DFT results

We ran harmonic transition-state theory on RPBE//rev-vdW-DF2 on CHCHCHC* dissociation into CHCHC* and CH* on Ru(10-11) and found that its log10 of the forward rate constant in s⁻¹ (200 °C) is 5.2, its log10 of the forward rate constant in s⁻¹ (300 °C) is 6.5, its log10 of the forward rate constant in s⁻¹ (400 °C) is 7.5 and its log10 of the backward rate constant in s⁻¹ (300 °C, per site at unit coverages) is 1.5.

When Mo(C2H5)F4* dissociation into MoF4* and C2H5* on Mo(110) is calculated with harmonic transition-state theory on optB88-vdW//rev-vdW-DF2 (remark: the same calculation in rev-vdW-DF2 missed its lab check on barriers; DFT didn't follow the whole path), the log10 of the forward rate constant in s⁻¹ (200 °C) is 11.3, the log10 of the forward rate constant in s⁻¹ (300 °C) is 11.7, the log10 of the forward rate constant in s⁻¹ (400 °C) is 11.9 and the log10 of the backward rate constant in s⁻¹ (300 °C, per site at unit coverages) is 5.3.